Computed values

We ran HSE06 on wurtzite-type Ga0.75Sc0.25N with gadolinium substituted on 8.33% of the cation sites (σ = 0, single SQS configuration, Ga32Sc12Gd4N48) (remark: not checked against measurements) and found that its thickness-mode electromechanical coupling coefficient kt² is 10.5 %.

We ran r2SCAN+rVV10 on wurtzite ZnO with Be on 33.3% of the cation sites (stress-free, one quasi-random Zn32Be16O48 cell) (remark: not checked against measurements) and found that its thickness-mode electromechanical coupling coefficient kt² is 4.6 %.

We ran PBEsol on wurtzite-type GaN with gadolinium substituted on 16.7% of the cation sites (σ = 0, single SQS configuration, Ga40Gd8N48) (remark: not checked against measurements) and found that its thickness-mode electromechanical coupling coefficient kt² is 4.3 %.

We ran r2SCAN on wurtzite-type AlN with zinc substituted on 8.33% and silicon on 8.33% of the cation sites ((0001) film, +1% biaxial strain, one Al40Zn4Si4N48 SQS) (remark: the same calculation in r2SCAN+rVV10 missed its lab check) and found that its thickness-mode electromechanical coupling coefficient kt² is 7.1 %.

We ran PBEsol on wurtzite-type GaN with beryllium substituted on 16.7% and titanium on 16.7% of the cation sites (σ = 0, single SQS configuration, Ga32Be8Ti8N48) (remark: not checked against measurements) and found that its thickness-mode electromechanical coupling coefficient kt² is 3.9 %.

When wurtzite-type AlN with boron substituted on 16.7% and lutetium on 16.7% of the cation sites (σ = 0, single SQS configuration, Al32B8Lu8N48) is calculated with r2SCAN+rVV10 (remark: this method missed its lab check), the thickness-mode electromechanical coupling coefficient kt² is 7.7 %.

We ran LDA on wurtzite AlN with Sr on 25% of the cation sites and Zr on 25% of the cation sites (stress-free, one quasi-random Al24Sr12Zr12N48 cell) (remark: the same calculation in r2SCAN+rVV10 missed its lab check) and found that its thickness-mode electromechanical coupling coefficient kt² is 16.7 %.

When wurtzite-type GaN with yttrium substituted on 8.33% of the cation sites ((0001) film, +1% biaxial strain, one Ga44Y4N48 SQS) is calculated with LDA (remark: not checked against measurements), the thickness-mode electromechanical coupling coefficient kt² is 5.0 %.

We ran LDA on wurtzite-type GaN with magnesium substituted on 25% and zirconium on 25% of the cation sites (σ = 0, single SQS configuration, Ga24Mg12Zr12N48) (remark: not checked against measurements) and found that its thickness-mode electromechanical coupling coefficient kt² is 27.3 %.

When wurtzite-type Al0.83Sc0.17N with gadolinium substituted on 12.5% of the cation sites (σ = 0, single SQS configuration, Al34Sc8Gd6N48) is calculated with r2SCAN+rVV10 (remark: this method missed its lab check), the thickness-mode electromechanical coupling coefficient kt² is 14.8 %.

When wurtzite-type Al0.83Sc0.17N with gadolinium substituted on 2.08% of the cation sites (σ = 0, single SQS configuration, Al39Sc8GdN48) is calculated with r2SCAN (remark: the same calculation in r2SCAN+rVV10 missed its lab check), the thickness-mode electromechanical coupling coefficient kt² is 11.2 %.

When wurtzite-type Al0.83Sc0.17N with yttrium substituted on 4.17% of the cation sites (σ = 0, single SQS configuration, Al38Sc8Y2N48) is calculated with r2SCAN (remark: the same calculation in r2SCAN+rVV10 missed its lab check), the thickness-mode electromechanical coupling coefficient kt² is 11.5 %.